First-principles data

- tetragonal MgAg₂SiTe₄ (No. 121), (100) surface plane, 12.6 Å thick: DFT-r2SCAN ionization energy 5.64 eV
- monoclinic Y₃Au₄Ga₂ (No. 12): MACE-MPA-0 (machine-learned potential) G_VRH 31.13 GPa, Hill Young's modulus EH 83.18 GPa, polycrystalline Poisson's ratio ν (Hill average) 0.336, longitudinal sound velocity vl (polycrystalline) 3.514 km/s, aggregate shear-wave velocity VS 1.746 km/s, elastic Debye temperature θD 209.5 K